DFT results

crystal, space group, theory, ΔE_f [eV atom⁻¹]
tetragonal InNb2Zr2, No. 123, r2SCAN, -0.15
rhombohedral InBeAsTe, No. 160, r2SCAN+rVV10, -0.38